Computed values

| compound | symmetry | method | result |
|---|---|---|---|
| zirconium cobalt antimonide Zr₁₂Co₆Sb | Im-3, No. 204 | DFT-r2SCAN | formation enthalpy -0.19 eV per atom |
| Ca-Pd-Ga compound Ca₂Pd₃Ga₅ | Ibam, No. 72 | DFT-r2SCAN | unscreened free-carrier plasma energy ħω_p 3.70 eV; smallest eigenvalue of the unscreened plasma frequency tensor 3.41 eV; lowest plasmon energy 12.67 eV; localised surface plasmon Q factor (−ε_1/ε_2) for 633 nm light 0.77; total solar absorptance of an opaque surface 35 %; luminous transmittance of a 10 nm thick film 35 % |